First-principles data

compound, space group, case, functional, result, lab value
orthorhombic Cs₂MnTe₂, #72, -, r²SCAN+rVV10, mass density 4.47 g/cm^3; energy above the lowest-energy combination of other phases -33 meV/atom; cohesive energy Ec 3.12 eV per atom, -
orthorhombic CoNiB(1 0 1) slab, #46, -, r²SCAN, specific surface energy 2.61 J m⁻², -
monoclinic Cu₂Sc₂O₅, #11, -, r²SCAN+U, net magnetic moment μ 0.00 μB/atom, -
monoclinic KFe₂(HSeO₃)(SeO₃)₃, #3, -, r²SCAN+U, largest atom-resolved magnetic moment 3.99 μB; saturation magnetization 0.00 T; energy by which FM order is favored over the best competing order -13 meV per magnetic atom, -
monoclinic CoThCl₆, #14, -, r²SCAN+U+rVV10, theoretical bandgap energy 3.31 eV, -
orthorhombic BaSO₄, #63, -, r²SCAN, formation energy per atom -2.38 eV per atom, BaSO4 (Pnma): formation enthalpy -1473.2 kJ/mol (298 K)
monoclinic TlFeTe₂, #14, -, r²SCAN+rVV10, K0 21 GPa, -
triclinic CuMoO₃, #2, -, r²SCAN, formation energy per atom -1.57 eV per atom, -
CuGaO3, Ibca, -, r²SCAN, mass density 6.11 g/cm^3; energy above the lowest-energy combination of other phases 72 meV/atom; cohesive energy Ec 4.34 eV per atom, -
orthorhombic MgAg₂, #63, no spin, r²SCAN, volume per atom 17.6 Å³/atom, -
ZnPd2SiO5, P2221, -, r²SCAN, mass density 5.78 g/cm^3; energy above the lowest-energy combination of other phases 55 meV/atom; cohesive energy Ec 4.76 eV per atom, -
orthorhombic RaAg₂Au₄, #26, -, r²SCAN, net magnetic moment μ 0.00 μB/atom, -
MnBe3, R-3m, -, r²SCAN, K0 111 GPa, -
tetragonal Li₃Mn₄N₄, #121, -, r²SCAN, G 59 GPa; modulus of elasticity in tension 151 GPa, -
ZnZrN2, I41/amd, -, r²SCAN, mass density 6.61 g/cm^3; energy above the lowest-energy combination of other phases 77 meV/atom; cohesive energy Ec 5.23 eV per atom, -
orthorhombic Mo₃CoP₄, #31, -, r²SCAN+rVV10, volume per atom 13.6 Å³/atom, -